Simulation summary

Q: What does HSE give for C-doped monoclinic HfO2 (P21/c) with 3.12% of cation sites substituted (stress-free, one quasi-random Hf31CO64 cell) (remark: not checked against measurements)?
A: The mean optical permittivity is 4.19.